First-principles data

β-Ga2O3, silicon–lithium defect pair (Si_Ga–Li_Ga), charge +1, spin 1, on the Ga site with 4 O at a mean 1.84 Å and the Ga site with 4 O at a mean 1.84 Å, about C1 symmetry, nucleus: Ga with 6 O at 1.91 to 2.09 Å, 2.0 Å from the atom with the most spin by r2SCAN on HSE06 geometries (remark: the isotropic part lacks core polarization; in a test radical the isotropic part was over 25% off the all-electron value) => gallium-69 contact hyperfine constant -39.5 MHz, axial hyperfine coupling constant b of ⁶⁹Ga (with A∥ = a + 2b) -0.44 MHz
wurtzite GaN, lithium–aluminum defect pair (Li_Ga–Al_Ga), charge -1, spin 1/2, about C1 symmetry, nucleus: Ga with 4 N at 1.93 to 1.97 Å, 1.94 Å from the atom with the most spin by PBEsol on HSE06 geometries (remark: the isotropic part lacks core polarization) => gallium-69 contact hyperfine constant -68.0 MHz, axial hyperfine coupling constant b of ⁶⁹Ga (with A∥ = a + 2b) -1.09 MHz